{"compound": "8-formula-unit perovskite CaTiO₃ cell containing 2 Y in place of Ca and 1 vacant Ca site", "system": "lowest-energy configuration found, zero stress, space group Pm, pseudocubic axes with a ≤ b ≤ c", "method": "PBEsol on r2SCAN+rVV10 geometries", "remark": "not checked against measurements", "mean Born effective charge of Y along a [e]": 3.91, "mean Born effective charge of Y along b [e]": 3.65, "mean Born effective charge of Y along c [e]": 3.90, "mean Born effective charge of Ca along a [e]": 2.39, "mean Born effective charge of Ca along b [e]": 2.43, "mean Born effective charge of Ca along c [e]": 2.50}
{"compound": "8-formula-unit perovskite SrHfO₃ cell containing 2 Y in place of Sr and 1 vacant Sr site", "system": "lowest-energy configuration found, zero stress, space group Pm, pseudocubic axes with a ≤ b ≤ c", "method": "PBEsol on r2SCAN+rVV10 geometries", "remark": "not checked against measurements", "mean Born effective charge of Y along a [e]": 3.88, "mean Born effective charge of Y along b [e]": 3.59, "mean Born effective charge of Y along c [e]": 3.68, "mean Born effective charge of Sr along a [e]": 2.44, "mean Born effective charge of Sr along b [e]": 2.47, "mean Born effective charge of Sr along c [e]": 2.55}
{"compound": "perovskite SrHfO3 with 2 Y for Hf and 1 O vacancy in 8 formula units", "system": "lowest arrangement found, stress-free, space group Pm, pseudocubic axes a ≤ b ≤ c", "method": "PBEsol on r2SCAN+rVV10 geometries", "remark": "not checked against measurements", "mean Born effective charge of Y along a [e]": 2.94, "mean Born effective charge of Y along b [e]": 4.25, "mean Born effective charge of Y along c [e]": 4.31, "mean Born effective charge of O along a [e]": -2.61, "mean Born effective charge of O along b [e]": -2.67, "mean Born effective charge of O along c [e]": -2.66}
{"compound": "rutile TiO2 with 2 Y for Ti and 1 W for Ti in 8 formula units", "system": "lowest arrangement found, stress-free, space group Imm2, the ideal rutile cell's axes a ≤ b", "method": "PBEsol on r2SCAN+rVV10 geometries", "remark": "not checked against measurements", "mean Born effective charge of Y along a [e]": 4.43, "mean Born effective charge of Y along b [e]": 4.43, "mean Born effective charge of Y along c [e]": 4.89, "mean Born effective charge of O along a [e]": -2.52, "mean Born effective charge of O along b [e]": -2.52, "mean Born effective charge of O along c [e]": -2.89}